Computed values

| formula | system | functional | remark | shortest N-Hf bond length between adsorbate and surface [angstrom] | shortest H-bond distance r(H···O), adsorbate N-H donor [angstrom] | largest change in carbon-nitrogen bond length on adsorption [angstrom] | largest change in nitrogen-hydrogen bond length on adsorption [angstrom] | largest change in carbon-hydrogen bond length on adsorption [angstrom] |
|---|---|---|---|---|---|---|---|---|
| HNMe2 adsorbed on bare amorphous HfO2 | coverage 0.84 per nm², intact | r2SCAN+rVV10 | one small patch, and a learned potential made the glass | 2.31 | 2.24 | 0.026 | 0.015 | -0.010 |